DFT results

[r2SCAN+rVV10] VOBr2 [#44]: energy of formation = -1.65 eV per atom
[r2SCAN+U] LaCrSbO6 [#13]: volume = 13.3 Å³ per atom
[r2SCAN+U+rVV10] RbVCl3 [#194]: theoretical band gap = 3.34 eV
[r2SCAN+rVV10] LiSnTeI [#123]: energy of formation = -0.80 eV per atom
[r2SCAN+rVV10] KMg2Cd2P3 [#166]: energy of formation = -0.52 eV per atom
[r2SCAN+rVV10] GeC4F2 [#4]: energy of formation = -0.90 eV per atom
[r2SCAN meta-GGA] ScMnB4 [#65]: volume = 8.8 Å³ per atom
[a learned potential, which relaxed it where DFT didn't] Cs3CrTe3 [#193]: volume, as a learned potential alone relaxes it = 44.11 Å³ per atom, formation energy, as a learned potential alone relaxes it = -0.819 eV per atom, energy above rivals, as a learned potential alone relaxes it = 105 meV per atom
[r2SCAN meta-GGA] LiNiFeO3 [R3m]: net moment = 0.00 μB per atom
[an optimally tuned hybrid with spin-orbit coupling] Rb2TeSe4 [#12]: theoretical band gap = 1.94 eV
[HSE06 hybrid DFT] TlBi2O4Br [Pba2]: theoretical least direct gap = 1.20 eV
[r2SCAN+U] Sr2Co2O5 [#65]: density = 5.46 g/cm³
[HSE06 hybrid DFT] ZnBe2MoN4 [#31]: theoretical least direct gap = 3.59 eV
[r2SCAN+rVV10] TlAl3Te5 [#24]: density = 5.20 g/cm³, cohesive energy = 3.39 eV/atom
[HSE06 hybrid DFT] BaSiH3 [#12]: energy of formation = -0.33 eV per atom
[r2SCAN+U] Rb4Ni3PtF12 [P4/mmm]: volume = 14.3 Å³ per atom
[r2SCAN meta-GGA] CaZnOS [P63mc]: net moment = 0.00 μB per atom
[r2SCAN+U] Mg2SiO4 [#70]: net moment = 0.00 μB per atom
[r2SCAN meta-GGA] NiCo(SeO3)2 [#14]: net moment = 0.00 μB per atom
[DFT (PBE)] Fe5Al3O12 [#1]: energy of formation = -1.84 eV per atom
[HSE06 hybrid DFT] KBaHgBi [#216]: theoretical band gap = 1.08 eV
[DFT (PBE)] GdCu3 [#63]: density = 8.64 g/cm³, energy above competing phases = 15 meV/atom, cohesive energy = 3.77 eV/atom, states at Fermi level = 0.53 per eV per atom
[r2SCAN+rVV10] Cs3MnS4 [C2/c]: volume = 33.8 Å³ per atom
[DFT (PBE)] Li4AgI5 [I-4]: energy of formation = -1.05 eV per atom